When Ca2LiSi2 (P4/mbm, No. 127) is calculated with r2SCAN, the bulk modulus B0 is 43 GPa.
When rock-salt MgSe (Fm-3m) is calculated with r2SCAN, the magnetic moment per atom is 0.00 Bohr magnetons per atom.
We ran r2SCAN on the (100) surface of AlIn2N3 (Cmc21, No. 36) and found that its valence band maximum below the vacuum level is 5.29 eV.
We ran r2SCAN on spinel MgSc2Se4 (Fd-3m) and found that its bulk modulus B0 is 63 GPa.
When Ca2TeO5 (C2/c, No. 15) is calculated with the RPA on the volume (on r²SCAN's orbitals), the V0 (RPA) is 13.25 A^3/atom.
When the (0001) surface of Mn3Ti2Si (P63/mmc, No. 194) is calculated with r2SCAN, the surface energy γ is 2.57 J m-2.
When CaZn10Al2 (Fmmm) is calculated with the RPA on formation and cohesion (on r²SCAN's orbitals), the RPA cohesive energy is 1.57 eV/atom and the RPA formation energy is -0.10 eV/atom.
We ran r2SCAN on the (20-21) surface of Sn2GaFe3 (P6/mmm, No. 191) and found that its surface energy γ is 1.27 J m-2.
We ran r2SCAN on CsB6 (Pm-3m) and found that its shear elastic modulus is 110 GPa and its Young modulus is 259 GPa.
When ordered Cd0.5Zn0.5SiAs2 (I-4, No. 82) is calculated with r2SCAN, the r2SCAN electronic dielectric constant is 11.29.
When Ti2AsH (Cmcm, No. 63) is calculated with r2SCAN, the V/N is 12.8 A^3/atom.
We ran r2SCAN on ThFe3Al2 (Cmmm) and found that its bulk modulus B0 is 108 GPa.
We ran r2SCAN on the (10-12) surface of Sm3Mg2Al (P-3m1) and found that its E_vac − EF is 3.57 eV.
When Mn5CuS8 (F-43m, No. 216) is calculated with PBEsol+DMFT at 600 K with a fixed double counting, paramagnetic, the band gap of the paramagnetic state from DMFT is 0.0 eV, the maximum root-mean-square z component of the instantaneous local moment in DMFT is 4.26 μ_B and the long-lived local magnetic moment (DMFT) is 4.17 μ_B.
We ran r2SCAN on Ni7O8 (Fm-3m, No. 225) and found that its calculated density is 6.36 g/cm3, its energy relative to competing phases is -10 meV atom⁻¹ and its cohesion energy is 4.84 eV/atom.
We ran PBEsol+DMFT at 600 K, paramagnetic on Ni3CuO6 (Cmmm, No. 65) and found that its maximum root-mean-square z component of the instantaneous local moment in DMFT is 1.39 μ_B, its largest long-lived local moment along one axis in paramagnetic DMFT is 0.88 μ_B and its band gap of the paramagnetic state from DMFT is 0.0 eV.
We ran a photovoltaic cell's simulation (drift-diffusion, with HSE06's gap and AMSET on r²SCAN's bands) on Ag3AsS4 (Pmn21) and found that its PCE under a 405 nm laser is 36.3 %, its fill factor (FF) under a 405 nm laser is 86 %, its short-circuit responsivity under a 405 nm laser is 325 mA/W and its open-circuit voltage (VOC) at a laser wavelength of 405 nm is 1.30 V.
We ran r2SCAN on Al5Rh4Fe (P4/mmm, No. 123) and found that its bulk modulus B0 is 190 GPa.
When Sr6N3HBr2 (P-3m1, No. 164) is calculated with r2SCAN, the bulk modulus B0 is 47 GPa.
When OsNiO4 (Cmmm, No. 65) (temperature: 300) is calculated with Boltzmann equation in r²SCAN (remark: without scattering by electrons or spins), the κl,avg (300 K, phonon BTE, r2SCAN) is 24.70 W/(m K), the minimum over directions of the lattice thermal conductivity κl at 300 K from r2SCAN Boltzmann transport is 16.27 W/(m K) and the max-to-min anisotropy ratio of the phonon thermal conductivity at 300 K from r²SCAN BTE calculations is 2.29.
We ran r2SCAN on dititanium trisulfide (C2/m, No. 12) and found that its shear elastic modulus is 61 GPa and its Young modulus is 148 GPa.
We ran HSE06 on hydrated lime-II and found that its calculated min. direct gap is 6.39 eV.
When BaNiSn3 (I4mm) is calculated with PBEsol+DMFT at 600 K with a fixed double counting, paramagnetic, the band gap of the paramagnetic state from DMFT is 0.0 eV, the correlation-induced mass enhancement calculated with DMFT is 1.10, the γ per formula unit (DMFT) is 4.8 mJ/(mol K²), the maximum root-mean-square z component of the instantaneous local moment in DMFT is 0.94 μ_B and the largest long-lived local moment along one axis in paramagnetic DMFT is 0.04 μ_B.
We ran r²SCAN+U on hexagonal perovskite caesium magnesium chloride and found that its bulk modulus B0 is 17 GPa.
We ran r2SCAN on Nd2Fe15Co2 (R-3m) (remark: 4f moments left out) and found that its largest atom-resolved magnetic moment is 2.86 μ_B, its magnetization is 1.84 T, its magnitude of the spin polarization at the Fermi level is 53 % and its energy gain of the FM state over the most stable alternative spin configuration is 171 meV per magnetic atom.
We ran r²SCAN+U+rVV10 on CrVO4-type vanadium(III) orthophosphate (Cmcm, No. 63) and found that its bulk modulus B0 is 123 GPa.
We ran a test of r²SCAN+U's magnetic order (no splitting calculated) on CoNiRbF6 (Imma, No. 74) (remark: not an altermagnet) and found that its HSE06 mean altermagnetic band splitting is 0.000 eV.
When sulvanite copper niobium sulfide is calculated with a learned potential, quasi-harmonic to first order, on a structure that the potential relaxed and DFT didn't, the MLIP-predicted c-axis CTE at 300 K is 13.1 ppm/°C.
When ZnCd2Se3 (Imm2, No. 44) is calculated with r²SCAN+rVV10, the magnetic moment per atom is 0.00 Bohr magnetons per atom.
When AlHg2AgTe4 (I-4, No. 82) is calculated with derived from the RPA on the volume (on r²SCAN's orbitals), the density (RPA) is 6.69 g/cm3.
We ran r2SCAN on V4Mn3NaO12 (Im-3, No. 204) and found that its E_f is -2.44 eV/atom.
When YNa2KI6 (R3, No. 146) is calculated with HSE06, the calculated min. direct gap is 4.54 eV.